Calculated properties

Task: estimate the HSE06 result for TaNbB4 (Immm) (remark: doubtful: it includes the strain energy of another functional's geometry).
Answer: energy relative to the P6/mmm order -1.418 meV/atom

Q: What does HSE06 give for YSiGe (P-6m2) (P-6m2 ordered phase, 33% dissimilar pairs) (remark: doubtful: it includes the strain energy of another functional's geometry)?
A: The energy relative to the P6/mmm order is 0.734 meV/atom.